Computed values

SnHfPb2O6 (space group R3, #146) by r2SCAN with spin-orbit coupling -> Rashba coefficient of the valence edge in r2SCAN 0.15 eV Å, valley splitting of the valence edge in r2SCAN 0.000 meV
Pt2HgTe (space group P-6m2), element: Te by PBEsol, harmonic -> lowest optical phonon at Γ (negative if imaginary) by PBEsol 88 cm⁻¹, highest phonon at Γ without the LO shift by PBEsol 172 cm⁻¹, lowest phonon among the waves that double the cell (negative if imaginary) by PBEsol 31 cm⁻¹, most imaginary phonon (negative, or 0 if there is none) by PBEsol 0 cm⁻¹, top of the phonon spectrum by PBEsol 187 cm⁻¹, mean phonon frequency by PBEsol 101 cm⁻¹
La3Ru2CuI (space group R3m) by r²SCAN -> spin polarisation of the current, negative for the minority spin 0.0 %, lowest plasma frequency of any direction 0.95 eV, highest plasma frequency of any direction 2.38 eV, resistivity times mean free path 33.4 10⁻¹⁶ Ω m², resistivity times mean free path, along the best axis 24.6 10⁻¹⁶ Ω m², resistivity times mean free path, along the worst axis 120.3 10⁻¹⁶ Ω m²
Mo2CuK3O8 (space group C2/c, #15) by HSE -> computed least direct gap 3.47 eV